Calculated properties

Ti8Al2C3NO2 (Cm, no. 8) / r2SCAN+rVV10 (remark: doubtful: it includes the strain energy of another functional's geometry) / mixing enthalpy with respect to P-6m2 Ti4AlC2O and P-6m2 Ti4AlN2O: -15.71 meV per atom